{"compound": "Ga4Se3S", "space_group": "Cm, no. 8", "method": "BLYP+D3(BJ)", "remark": "doubtful: it includes the strain energy of another functional's geometry", "enthalpy of mixing ΔH_mix from the P-6m2 end members GaSe and GaS [meV per atom]": 5.671}